Computed values

amorphous phase of TiSi$_{2}$O$_{6}$, reaction Ti-O + NH3 → Ti-NH2 + H-O of one molecule with one Ti-O bond, at one 1.82 Å bond picked for a low transition state, with the attacked Ti bonded to 4 O, and the leaving O to 2 Ti at an angle of 131° to the bond, in the product by r2SCAN+rVV10 (remark: a learned potential made the glass; other bonds change too) → Bader charge on Ti at the site of attack 2.26 e, Bader charge on the leaving O atom -1.20 e, QTAIM charge of the molecule's N atom -1.38 e, net Bader charge on the transferring H 0.62 e